Calculated properties

O3 adsorbed on bare diamond(100), with symmetric dimers (2×1) (coverage 0.99 per nm², intact) was studied in r2SCAN+rVV10 (remark: a lower magnetic state wasn't used), where its shortest adsorbate–surface O–C distance equals 1.40 Å and its largest change in d(O–O) from the free to the adsorbed molecule equals 0.202 Å.